First-principles data

We ran DFT-HSE06 on a complex of substitutional phosphorus and substitutional phosphorus (P_Ge–P_Ge) in Ge-I (net spin 0 μB at charge +2 and 1 μB at charge +1) (remark: the pair isn't bound at some charges) and found that its total mass-weighted distortion ΔQ (+2/+1) is 3.58 amu^½ Å and its largest atomic displacement between the +2 and +1 charge states is 0.20 Å.